| Formula | Space group | Case | Theory | Remark | Result | expt. |
|---|---|---|---|---|---|---|
| CsAlSeS | Cc, No. 9 | temperature: 300 | Boltzmann equation in r2SCAN | - | mean lattice thermal conductivity at 300 K by the Boltzmann equation in r2SCAN 0.95 W/(m K); lattice thermal conductivity in its worst direction at 300 K by the Boltzmann equation in r2SCAN 0.32 W/(m K); ratio of the best direction's lattice thermal conductivity to the worst's at 300 K by the Boltzmann equation in r2SCAN 6.82; mean width of the phonons, as a share of their frequency, in r2SCAN at 300 K 4.1 %; share of the lattice thermal conductivity that is tunnelling between modes in r2SCAN at 300 K 9.00 % | - |
| ScCuAl4 | I4/mmm, No. 139 | - | r²SCAN | - | resistivity at 300 K of a square wire 8 nm wide in r2SCAN 23.5 μΩ cm | - |
| Zn3GaAsS3 | Pmm2, No. 25 | - | r2SCAN+rVV10 | - | volume 20.2 Å³ per atom | - |
| NH4Ga3F9 | P63mc, No. 186 | - | r²SCAN | - | contrast of the reflectance between polarisations at 633 nm 12 points; mean ε2 of the transitions between bands from 800 to 2500 nm 5.6; mean absorption of a small sphere in water from 700 to 1350 nm 52.3 μm² per μm³; mean absorption of a small sphere in water from 400 to 700 nm 2.7 μm² per μm³ | - |
| FeAuO2 | R-3m | temperature: 300, mass of: Au, mass: 63.5 | Boltzmann equation in the hybrid HSE06, with Au's mass set to 63.5 | without scattering by spins, k-mesh untested | lattice thermal conductivity along b at 300 K by the Boltzmann equation in HSE06, with one element's mass changed 17.02 W/(m K); lattice thermal conductivity along c at 300 K by the Boltzmann equation in HSE06, with one element's mass changed 29.66 W/(m K) | - |
| Na4SnO4 (sodium orthostannate) | P-1, No. 2 | - | GW (G0W0@r2SCAN) | - | calculated band gap 4.91 eV | - |
| Ge2TeCl3 | P3m1, No. 156 | - | r2SCAN+rVV10 | - | width of the hyperbolic range of photon energy 0.31 eV; chroma C* 11; lightness L* 53; redness a* 2; yellowness b* -10; least plasma energy over polarisations 0.11 eV | - |
| Tb3Al | Pm-3m | - | PBEsol | - | bulk modulus 54 GPa | - |
| ordered In0.25Ga0.75As | I-42m, No. 121 | - | r²SCAN | - | net magnetic moment 0.00 μB per atom | - |
| LiZn2InTe4 | I-4 | - | HSE06 | - | calculated least direct gap 1.85 eV; density 5.14 g/cm³ | - |
| orthorhombic BaSi2 | Pnma | temperature: 300 | Boltzmann equation in r2SCAN | - | mean lattice thermal conductivity in r2SCAN at 300 K 1.45 W/(m K); lattice thermal conductivity in its worst direction at 300 K by the Boltzmann equation in r2SCAN 1.31 W/(m K); ratio of the best direction's lattice thermal conductivity to the worst's at 300 K by the Boltzmann equation in r2SCAN 1.20; mean width of the phonons, as a share of their frequency, at 300 K by the Boltzmann equation in r2SCAN 2.34 %; share of the lattice thermal conductivity that is tunnelling between modes at 300 K by the Boltzmann equation in r2SCAN 6.74 % | thermal conductivity 1.55 W/(m K) (293 K) |
| ZnTaWN3 | P3m1, No. 156 | - | r2SCAN+rVV10 | - | formation energy -0.70 eV per atom | - |
| Ba3Bi4O12 | Im-3m, No. 229 | - | r2SCAN+rVV10 | - | volume 16.3 Å³ per atom | - |
| Rb4NbInP4 | I222, No. 23 | temperature: 300 | r²SCAN | - | lattice thermal conductivity along c at 300 K by the Boltzmann equation in r2SCAN 1.87 W/(m K) | - |
| W3Re2C2N | P-6m2, No. 187 | - | PBEsol | - | bulk modulus 402 GPa | - |
| AgZn2AlSe4 | I-42m | - | r²SCAN | - | calculated band gap 1.66 eV | - |
| In2SnO5 | Cmcm, No. 63 | - | r²SCAN | - | density 6.29 g/cm³; energy above competing phases 58 meV/atom; cohesive energy 4.58 eV/atom | - |
| NaGe3N4 | Aea2, No. 41 | - | HSE06 | - | calculated band gap 3.61 eV | - |
| Hf3TaN2 | P-3m1, No. 164 | - | r²SCAN | - | shear modulus 146 GPa; Young's modulus 359 GPa | - |
| Ni3Ga2Ge | P-6m2, No. 187 | - | PBEsol | - | density 7.82 g/cm³; energy above competing phases 5 meV/atom; states at Fermi level 0.52 per eV per atom | - |
| Hf2RhIr | Cmcm | - | Meep, on r2SCAN | - | contrast of the mask's dense lines 93.3 %; mask's difference in best focus between two pitches 6.8 nm | - |
| Mg2FeGaAl2O8 | Imm2, No. 44 | - | r2SCAN+U, from the elastic constants | - | longitudinal sound speed of a polycrystal 8.86 km/s; shear sound speed of a polycrystal 4.92 km/s; Debye temperature from the elastic constants 758 K | - |
| Li2Sc3Mg2Ni4Zn3Sb7 (001) surface | I-4m2, No. 119 | no spin | r²SCAN | - | surface energy 0.62 J/m² | - |
| Y2Bi12O14(TeO3)4Te2S | Fmm2, No. 42 | - | r2SCAN+rVV10 | - | net magnetic moment 0.00 μB per atom | - |